a-HfO2 functionalized with OH at 6.7 groups/nm², surface O atom (bonded to 2 Hf, and to Hf of the adsorbate; 1.4 Å below the adsorbate-free surface's top heavy atom) beside the adsorbed product of the step O-Hf(NEtMe)3* + H2O → O-Hf(NEtMe)2(OH)* + HNEtMe (earlier: Hf(NEtMe)4 binds at O-H and loses NEtMe as HNEtMe), coverage 0.84 per nm² | r²SCAN ΔSCF on r²SCAN+rVV10 geometries (remark: its lab check passed, but had no case like this; one small patch, and a learned potential made the glass; the product may have lower forms) | core-level O 1s binding energy (from the vacuum level of the adsorbate-free surface, calibrated to one measured line) 534.47 eV | core-level O 1s binding-energy shift (relative to the substrate's own line) 0.12 eV | initial-state part of the O 1s shift (relative to the substrate's own line) -0.02 eV | final-state (screening) part of the O 1s shift (relative to the substrate's own line) 0.14 eV
OH-terminated α-cristobalite SiO2(101) bearing 4.9 single Si–OH groups per square nanometer, surface O atom (bonded to Si, and to N of the adsorbate; 0.1 Å above the adsorbate-free surface's top heavy atom) beside reacted atomic N (turned into NH (with H from the slab, on O)), coverage 0.61 per nm² | HSE06 ΔSCF on r²SCAN+rVV10 geometries (remark: its lab check passed, but had no case like this; other products may be lower) | core-level O 1s binding energy (from the vacuum level of the adsorbate-free surface, calibrated to one measured line) 539.66 eV | core-level O 1s binding-energy shift (relative to the substrate's own line) 1.70 eV